Calculated properties

With DD-r2SCAN, we obtain for Ru on Hf's site in monoclinic HfO2 (space group P21/c) (net spin 2 μB at charge 0 and 1 μB at charge -1) (remark: such values missed their lab check) a classical (Franck-Condon) emission energy for radiative electron capture at charge 0 of 2.52 eV and a vertical photoionization energy for electron emission from charge state -1 of 4.28 eV.